Calculated properties

When Zr impurity at the bcc-Mo Σ19(116)[1-10] STGB (substituting on the most compressed Mo site, one solute atom per 0.61 nm²) is calculated with r2SCAN meta-GGA (remark: this method missed its lab check), the solute segregation energy, referenced to a substitutional site in bulk Mo (negative values favour segregation) is 0.74 eV.